DFT results

* bare amorphous InGaZnO4, surface Zn atom (bonded to 3 O, and to O of the adsorbate; 1.6 Å below the adsorbate-free surface's top heavy atom) beside reacted hexafluoroacetylacetone (enol) (split into C5HF6O2 (on In and Zn) and H (on O)), coverage 0.86 per nm²: r2SCAN ΔSCF on r2SCAN+rVV10 geometries (remark: its lab check passed, but had no case like this; one small patch, and a learned potential made the glass; other products may be lower) core-level Zn 2p3/2 binding-energy shift (relative to the substrate's own line) 0.37 eV, initial-state part of the Zn 2p3/2 shift (relative to the substrate's own line) 0.20 eV, final-state (screening) part of the Zn 2p3/2 shift (relative to the substrate's own line) 0.17 eV
* hydroxylated wz-ZnO(0001) (5.6 μ-OH nm⁻²), surface Zn atom (bonded to 3 O, and to N of the adsorbate; 0.7 Å below the adsorbate-free surface's top heavy atom) beside the adsorbed product of the step O-H* + Zr(NMe2)4 → O-Zr(NMe2)3* + HNMe2, coverage = 0.92/nm2: r2SCAN ΔSCF on r2SCAN+rVV10 geometries (remark: its lab check passed, but had no case like this; the slab has an unscreened polarization field; the slab's own field lowers the top's lines by roughly 0.2 eV against the substrate's; the product may have lower forms) core-level Zn 2p3/2 binding-energy shift (relative to the substrate's own line) 0.00 eV, initial-state part of the Zn 2p3/2 shift (relative to the substrate's own line) -0.30 eV